Calculated properties

Within ωB97M-V without VV10//ωB97X-D3(BJ), gaseous Co(CO)(NO)(N2) (name: carbonyl(dinitrogen)(nitrosyl)cobalt) (remark: spin-contaminated) is found to have a dipole moment of 3.29 D.

Within scalar-relativistic r²SCAN, a free pair of neutral iron and mercury atoms (lowest-energy state found, μ > 0 for Hg(δ+) polarity) is found to have a dipole moment with the atoms 1.4 Å apart of 1.20 D, a dipole moment with the atoms 1.5 Å apart of 0.07 D, a dipole moment with the atoms 1.6 Å apart of 0.22 D, a dipole moment with the atoms 1.8 Å apart of 0.31 D, a dipole moment with the atoms 2 Å apart of 0.34 D and a dipole moment with the atoms 2.2 Å apart of 0.38 D.

Within ωB97M-V without VV10//ωB97X-D3(BJ), gaseous Ni(CO) (name: carbonylnickel) is found to have a dipole moment of 3.12 D.

gaseous MoF5 was studied in PBE0-D3(BJ), where its dipole moment equals 0.72 D, its E(HOMO) equals -8.03 eV, its calculated frontier orbital energy gap equals 3.21 eV, its E_ZPE equals 29.0 kJ mol⁻¹, its S° at T = 298 K equals 363 J/(mol K) and its harmonic frequency of the strongest IR band equals 703 cm^-1.